Computed values

r2SCAN+rVV10 run on P21/c monoclinic phase of ZrO2 with Al dopants on 6.25% of cation sites and V co-dopants on 6.25%, stress-free, one quasi-random Zr28Al2V2O64 cell finished: ECN of Al = 4.8, mean bond length at Al sites = 1.881 Å, ECN of Zr = 6.4, mean bond length at Zr sites = 2.128 Å, ECN of V = 4.4, mean bond length at V sites = 1.810 Å
r2SCAN+rVV10 run on Al-Ta co-doped Pbcn HfO2 (3.12 cat.% Al, 3.12 cat.% Ta), stress-free, one quasi-random Hf30AlTaO64 cell finished: ECN of Al = 5.9, mean bond length at Al sites = 1.957 Å, ECN of Hf = 5.8, mean bond length at Hf sites = 2.079 Å, ECN of Ta = 5.8, mean bond length at Ta sites = 1.985 Å
r2SCAN+rVV10 run on Lu-doped layered hexagonal AlN (41.7% of cation sites, layers held flat), stress-free, one quasi-random Al28Lu20N48 cell finished: ECN of Al = 4.2, mean bond length at Al sites = 1.976 Å, ECN of Lu = 4.7, mean bond length at Lu sites = 2.205 Å, ECN of N = 4.1, mean bond length at N sites = 2.047 Å
r2SCAN+rVV10 run on In-doped layered hexagonal Al0.67Sc0.33N (4.17% of cation sites, layers held flat), stress-free, one quasi-random Al30Sc16In2N48 cell finished: ECN of Al = 4.5, mean bond length at Al sites = 1.977 Å, ECN of Sc = 4.9, mean bond length at Sc sites = 2.114 Å, ECN of In = 4.9, mean bond length at In sites = 2.167 Å
r2SCAN+rVV10 run on Be-Ge co-doped wurtzite AlN with 25% Be and 25% Ge on the cation sites, stress-free, one quasi-random Al24Be12Ge12N48 cell finished: ECN of Al = 3.9, mean bond length at Al sites = 1.876 Å, ECN of Be = 3.8, mean bond length at Be sites = 1.794 Å, ECN of Ge = 3.9, mean bond length at Ge sites = 1.861 Å
r2SCAN+rVV10 run on zinc blende AlN co-doped with 4.17% Li and 4.17% V on the cation sites, stress-free, one quasi-random Al44Li2V2N48 cell finished: ECN of Al = 3.9, mean bond length at Al sites = 1.887 Å, ECN of V = 3.9, mean bond length at V sites = 1.818 Å, ECN of Li = 3.7, mean bond length at Li sites = 2.005 Å
r2SCAN+rVV10 run on zb-Al0.75Sc0.25N:La with La on 12.5% of cation sites, stress-free, one quasi-random Al30Sc12La6N48 cell finished: ECN of Al = 4.0, mean bond length at Al sites = 1.921 Å, ECN of Sc = 3.9, mean bond length at Sc sites = 2.085 Å, ECN of La = 4.0, mean bond length at La sites = 2.349 Å
r2SCAN+rVV10 run on Ca-V co-doped wurtzite AlN with 8.33% Ca and 4.17% V on the cation sites, stress-free, one quasi-random Al42Ca4V2N48 cell finished: ECN of Al = 3.9, mean bond length at Al sites = 1.896 Å, ECN of Ca = 4.0, mean bond length at Ca sites = 2.235 Å, ECN of V = 3.7, mean bond length at V sites = 1.812 Å
r2SCAN+rVV10 run on monoclinic (P21/c) HfO2 with Al on 12.5% of the cation sites and compensating vacancies on 3.12% of the O sites, with the dopants clustered on neighbouring sites, stress-free, Hf28Al4O62 cell finished: ECN of Al = 5.1, mean bond length at Al sites = 1.907 Å, ECN of Hf = 6.5, mean bond length at Hf sites = 2.115 Å, ECN of O = 3.3, mean bond length at O sites = 2.087 Å
r2SCAN+rVV10 run on AlN constrained to the flat-layered hexagonal structure with In (25% of total cations) segregated to every second cation layer along [0001], stress-free, Al36In12N48 cell finished: ECN of Al = 4.3, mean bond length at Al sites = 1.979 Å, ECN of In = 4.6, mean bond length at In sites = 2.107 Å, ECN of N = 4.3, mean bond length at N sites = 2.003 Å
r2SCAN+rVV10 run on rock salt AlN with Cr on 4.17% of the cation sites, stress-free, one quasi-random Al46Cr2N48 cell finished: ECN of Al = 6.0, mean bond length at Al sites = 2.019 Å, ECN of Cr = 6.0, mean bond length at Cr sites = 2.052 Å, ECN of N = 6.0, mean bond length at N sites = 2.020 Å
r2SCAN+rVV10 run on In-doped wurtzite AlN with In on 33.3% of cation sites, (0001) film at -2% biaxial strain, one quasi-random Al32In16N48 cell finished: ECN of Al = 4.0, mean bond length at Al sites = 1.890 Å, ECN of In = 4.0, mean bond length at In sites = 2.110 Å, ECN of N = 3.7, mean bond length at N sites = 1.932 Å
r2SCAN+rVV10 run on zinc blende AlN co-doped with 12.5% Ca and 12.5% Si on the cation sites, stress-free, one quasi-random Al36Ca6Si6N48 cell finished: ECN of Al = 3.9, mean bond length at Al sites = 1.898 Å, ECN of Si = 3.9, mean bond length at Si sites = 1.774 Å, ECN of Ca = 4.0, mean bond length at Ca sites = 2.231 Å
r2SCAN+rVV10 run on monoclinic (P21/c) Hf0.75Zr0.25O2 with Al on 12.5% of the cation sites and compensating vacancies on 3.12% of the O sites, stress-free, one quasi-random Hf21Zr7Al4O62 cell finished: ECN of Al = 5.2, mean bond length at Al sites = 1.902 Å, ECN of Hf = 6.3, mean bond length at Hf sites = 2.105 Å, ECN of Zr = 6.4, mean bond length at Zr sites = 2.127 Å
r2SCAN+rVV10 run on Mg-Zr co-doped wurtzite AlN with 8.33% Mg and 8.33% Zr on the cation sites, (0001) film at -2% biaxial strain, one quasi-random Al40Mg4Zr4N48 cell finished: ECN of Al = 4.0, mean bond length at Al sites = 1.879 Å, ECN of Mg = 4.0, mean bond length at Mg sites = 2.031 Å, ECN of Zr = 4.0, mean bond length at Zr sites = 2.040 Å
r2SCAN+rVV10 run on wurtzite Al0.67Sc0.33N with Zn on 4.17% of the cation sites and Ti on 4.17% of the cation sites, stress-free, one quasi-random Al28Sc16Ti2Zn2N48 cell finished: ECN of Al = 4.0, mean bond length at Al sites = 1.906 Å, ECN of Sc = 4.0, mean bond length at Sc sites = 2.075 Å, ECN of Ti = 3.9, mean bond length at Ti sites = 1.936 Å
r2SCAN+rVV10 run on Mg-Ta co-doped wurtzite AlN with 16.7% Mg and 8.33% Ta on the cation sites, (0001) film at +1% biaxial strain, one quasi-random Al36Mg8Ta4N48 cell finished: ECN of Al = 3.9, mean bond length at Al sites = 1.902 Å, ECN of Mg = 3.9, mean bond length at Mg sites = 2.058 Å, ECN of Ta = 3.9, mean bond length at Ta sites = 1.948 Å
r2SCAN+rVV10 run on zb-Al0.83Sc0.17N:Ga with Ga on 16.7% of cation sites, stress-free, one quasi-random Al32Sc8Ga8N48 cell finished: ECN of Al = 4.0, mean bond length at Al sites = 1.901 Å, ECN of Sc = 4.0, mean bond length at Sc sites = 2.060 Å, ECN of Ga = 4.0, mean bond length at Ga sites = 1.954 Å
r2SCAN+rVV10 run on zb-AlN:Gd with Gd on 4.17% of cation sites, stress-free, one quasi-random Al46Gd2N48 cell finished: ECN of Al = 4.0, mean bond length at Al sites = 1.896 Å, ECN of Gd = 4.0, mean bond length at Gd sites = 2.199 Å, ECN of N = 3.9, mean bond length at N sites = 1.899 Å
r2SCAN+rVV10 run on Pca21-phase ZrO2 with aluminum on 6.25% of its cation sites, 1.56% of its O sites vacant to compensate and a further 1.56% vacant without compensation, stress-free, one quasi-random Zr30Al2O62 cell finished: ECN of Al = 5.0, mean bond length at Al sites = 1.896 Å, ECN of Zr = 6.5, mean bond length at Zr sites = 2.139 Å, ECN of O = 3.3, mean bond length at O sites = 2.119 Å
r2SCAN+rVV10 run on layered hexagonal (held flat) AlN with B on 8.33% of the cation sites, clamped to the wurtzite phase's (0001) plane at -3% biaxial strain, one quasi-random Al44B4N48 cell finished: ECN of Al = 3.4, mean bond length at Al sites = 1.780 Å, ECN of B = 3.0, mean bond length at B sites = 1.447 Å, ECN of N = 3.0, mean bond length at N sites = 1.716 Å
r2SCAN+rVV10 run on rock-salt AlN with 6.25% of the cations replaced by Zn and 2.08% of the N atoms removed for charge neutrality, stress-free, one quasi-random Al45Zn3N47 cell finished: ECN of Al = 5.9, mean bond length at Al sites = 2.018 Å, ECN of Zn = 5.3, mean bond length at Zn sites = 2.091 Å, ECN of N = 5.9, mean bond length at N sites = 2.021 Å
r2SCAN+rVV10 run on Y-doped wurtzite Al0.67Sc0.33N with Y on 8.33% of cation sites, (0001) film at 0% biaxial strain, one quasi-random Al28Sc16Y4N48 cell finished: ECN of Al = 4.0, mean bond length at Al sites = 1.915 Å, ECN of Sc = 4.0, mean bond length at Sc sites = 2.087 Å, ECN of Y = 4.1, mean bond length at Y sites = 2.215 Å
r2SCAN+rVV10 run on zinc blende Al0.75Sc0.25N co-doped with 4.17% Ca and 4.17% Zr on the cation sites, stress-free, one quasi-random Al32Sc12Zr2Ca2N48 cell finished: ECN of Al = 4.0, mean bond length at Al sites = 1.914 Å, ECN of Sc = 3.9, mean bond length at Sc sites = 2.067 Å, ECN of Ca = 4.0, mean bond length at Ca sites = 2.241 Å
r2SCAN+rVV10 run on Ga-doped layered hexagonal AlN (50% of cation sites, layers held flat), stress-free, one quasi-random Al24Ga24N48 cell finished: ECN of Al = 4.2, mean bond length at Al sites = 1.935 Å, ECN of Ga = 4.0, mean bond length at Ga sites = 1.965 Å, ECN of N = 4.1, mean bond length at N sites = 1.950 Å
r2SCAN+rVV10 run on wurtzite AlN with Zn on 8.33% of the cation sites and O on 8.33% of the anion sites, stress-free, one quasi-random Al44Zn4N44O4 cell finished: ECN of Al = 4.0, mean bond length at Al sites = 1.883 Å, ECN of Zn = 3.7, mean bond length at Zn sites = 2.003 Å, ECN of N = 4.0, mean bond length at N sites = 1.888 Å
r2SCAN+rVV10 run on AlN in the flat-layer P6_3/mmc-type hexagonal structure (planarity imposed), with Ca on 8.33% and Hf on 8.33% of cation sites, stress-free, one quasi-random Al40Ca4Hf4N48 cell finished: ECN of Al = 4.4, mean bond length at Al sites = 1.960 Å, ECN of Ca = 4.9, mean bond length at Ca sites = 2.221 Å, ECN of Hf = 4.8, mean bond length at Hf sites = 2.085 Å
r2SCAN+rVV10 run on wurtzite AlN with Zn on 16.7% of the cation sites and Ta on 8.33% of the cation sites, stress-free, one quasi-random Al36Zn8Ta4N48 cell finished: ECN of Al = 3.9, mean bond length at Al sites = 1.891 Å, ECN of Zn = 3.9, mean bond length at Zn sites = 2.022 Å, ECN of Ta = 3.9, mean bond length at Ta sites = 1.943 Å
r2SCAN+rVV10 run on polar orthorhombic HfO2 (space group 29) with cation-site Al at 6.25% and compensating O vacancies on 1.56% of the O sublattice, clamped to the polar phase's (111) plane at -2% biaxial strain, in its own lowest orientation, one quasi-random Hf30Al2O63 cell (remark: the best-oriented polar phase is strongly distorted) finished: ECN of Al = 4.4, mean bond length at Al sites = 1.840 Å, ECN of Hf = 6.5, mean bond length at Hf sites = 2.114 Å, ECN of O = 3.2, mean bond length at O sites = 2.094 Å
r2SCAN+rVV10 run on Pca21-phase Hf0.5Zr0.5O2 with aluminum on 6.25% of its cation sites, 1.56% of its O sites vacant to compensate and a further 3.12% vacant without compensation, stress-free, one quasi-random Hf15Zr15Al2O61 cell finished: ECN of Al = 5.0, mean bond length at Al sites = 1.905 Å, ECN of Hf = 6.4, mean bond length at Hf sites = 2.125 Å, ECN of Zr = 6.4, mean bond length at Zr sites = 2.137 Å
r2SCAN+rVV10 run on zinc blende AlN co-doped with 8.33% Mg and 4.17% Ta on the cation sites, stress-free, one quasi-random Al42Mg4Ta2N48 cell finished: ECN of Al = 3.9, mean bond length at Al sites = 1.893 Å, ECN of Ta = 4.0, mean bond length at Ta sites = 1.939 Å, ECN of Mg = 3.9, mean bond length at Mg sites = 2.039 Å
r2SCAN+rVV10 run on Ga-doped layered hexagonal Al0.75Sc0.25N (16.7% of cation sites, layers held flat), clamped to the wurtzite phase's (0001) plane at -3% biaxial strain, one quasi-random Al28Sc12Ga8N48 cell finished: ECN of Al = 3.2, mean bond length at Al sites = 1.773 Å, ECN of Ga = 3.0, mean bond length at Ga sites = 1.800 Å, ECN of Sc = 3.8, mean bond length at Sc sites = 1.987 Å